β-trisilicon tetranitride [P6₃/m, no. 176], silicon vacancy defect (Vac_Si), charge -1, spin 1/2, about C1 symmetry, nucleus: N with 2 Si at 1.63 Å, 3.18 Å from the atom with the most spin by DD-PBE0 on HSE06 geometries -> isotropic ¹⁴N hyperfine coupling a 6.26 MHz, axial ¹⁴N hyperfine coupling b (A∥ = a + 2b) 1.35 MHz, quadrupole coupling eQVzz/h of ¹⁴N 0.89 MHz, net spin on the atom (in its Voronoi cell) 0.026 electrons